DFT results

Mn6B2Si (space group Immm) by MACE-MPA-0 (machine-learned potential) => formation enthalpy -0.4 eV per atom
TiPdCuIn (space group F-43m, no. 216) by LDA (VWN) => electronic DOS in a window of about ±0.2 eV centered on the Fermi energy 0.521 states/eV per atom, avg. Fermi velocity vF 3.291 10⁵ m/s
C16H6Cl2N4 (space group P2_1/c, no. 14), at 6 GPa by rVV10 => calculated E_gap 1.1 eV
FePbTeO6 (space group P312, no. 149) by MS-B86bl => maximum local spin moment 1.685 μB
Pb2AgCuS2F2 (space group P-4m2) by HSE06 hybrid DFT => calculated E_gap 2.1 eV
As2SeSBr2 (space group Pm) by PET-OMat-S+D3(BJ) (machine-learned potential) => mean atomic volume 26 Å3/atom
TiRh6Al5 (space group Cmmm, no. 65) by DFT (PBEsol) => electronic DOS in a window of about ±0.4 eV centered on the Fermi energy 0.494 states/eV per atom
C28H14Cl2N4 (space group P-1, no. 2), +2.25% biaxial strain in the (001) plane by HSE06+D3(BJ) (remark: doubtful: the k-mesh, or the interpolation on it, may be too coarse) => calculated smallest valence-to-conduction band gap at the same k-point 0.234 eV